Computed values

Si adatom on a freestanding 1T-phase PtSe₂ monolayer; rev-vdW-DF2 (remark: depends on the cell's size; the same atoms are lower as another defect; not checked against measurements); binding energy of the free neutral atom to the sheet (positive if bound): 3.50 eV